Formula & Case & Theory & Result \\
\hline
copper solute at the Σ11[1-10](113) symmetrical tilt grain boundary in face-centered cubic aluminum & solute at its minimum-energy site, area per solute 0.93 nm² & r2SCAN & shortest Cu-Al distance from the solute 2.62 Å; Voronoi volume of the Cu solute 15.3 Å³ \\
Cu substituting for Al at the Σ5 (310)[001] symmetric tilt grain boundary in L1_2-Al$_{3}$Sc & solute at its minimum-energy site, area per solute 1.06 nm² & r2SCAN & shortest Cu-Al distance from the solute 2.56 Å; shortest Cu-Sc distance from the solute 3.08 Å; Voronoi volume of the Cu solute 15.8 Å³ \\